DFT results

Q: What does r2SCAN-D4/SMD//B3LYP-D4 give for the H₃PO₄ pathway for Si–O cleavage of the SiO_xN_y model cluster Si(NHSiH₃)₂(OH)-OSiH₃ in water (associative pathway, 3 additional explicit waters, etchant concentration 1 mol/L) (remark: this method missed its lab check)?
A: The Gibbs energy of the third intermediate relative to the separated reactants (adduct, 25 °C) is 16.6 kJ/mol, the Gibbs energy of the fourth transition state relative to the separated reactants (2 H transfers, 25 °C) is 19.1 kJ/mol, the Gibbs energy of the fourth intermediate relative to the separated reactants (adduct, 25 °C) is 7.0 kJ/mol, the Gibbs energy of the fifth transition state relative to the separated reactants (Si-O breaks and H transfer, 25 °C) is 57.2 kJ/mol and the Gibbs energy of the product complex relative to the separated reactants (25 °C) is 20.8 kJ/mol.

Q: What does r2SCAN meta-GGA give for a Zn atom (bonded to 5 O; 1.99 Å from the defect) at an O vacancy (charge +2; the missing O was bonded to 1 In and 3 Zn; nearest metals Zn at 2.0 Å, Zn at 2.1 Å, In at 2.3 Å, Zn at 2.6 Å and In at 3.2 Å) in amorphous InGaZnO₄ (remark: not checked against measurements; a learned potential made the glass; without the cell's charged background, about 0.2 eV higher per unit of positive charge; with the core hole its sign may differ)?
A: The initial-state Zn 1s binding-energy shift (relative to its element's mean in the defect-free film) is 0.26 eV and the initial-state Zn 1s binding-energy shift (relative to the same atom without the defect) is 0.70 eV.